DFT results

## In₄GeS₃ [I4/mmm, no. 139]
hybrid DFT (HSE06) results
computed band gap: 0.00 eV